Simulation summary

Li$_{2}$RbCsTe$_{2}$ (space group P4mm, No. 99)
functional: ωB97X
atomic volume: 34.6 Å³/atom

Ga$_{2}$AlZn$_{3}$Hf (space group P1, No. 1)
functional: r2SCAN+SOC
remark: doubtful: it includes the strain energy of another functional's geometry
formation energy from the elements: -0.18 eV atom⁻¹

Bi$_{4}$Cu$_{3}$La$_{3}$ (space group I$\bar{4}$3d, No. 220), under uniaxial strain of -1% in the [110] direction
functional: r2SCAN meta-GGA
atomic volume: 25.5 Å³/atom

WSnSSe$_{3}$ (space group Pm, No. 6)
functional: optB88-vdW
remark: doubtful: it includes the strain energy of another functional's geometry
formation energy from the elements: -0.36 eV atom⁻¹